[r2SCAN+rVV10//rev-vdW-DF2] reaction Rh(acac)(cod)* + O* → Rh(cyclo[CCH2CH2CHCHCH2CH2CH])(acac)* + OH* on Rh(211) precovered with 7.9 O per nm², 1.78 nm² cell, acac: acetylacetonate, cod: 1,5-cyclooctadiene (remark: the same calculation in rev-vdW-DF2 missed its lab check on clean surfaces' barriers; the surface itself rearranges; the layer rearranges into a higher form than its reference, and a lower one may exist; the barrier may be too high, as the path starts above the reactants' lowest state; the slab's lower magnetic state isn't used): activation barrier from the separately adsorbed reactants = 2.07 eV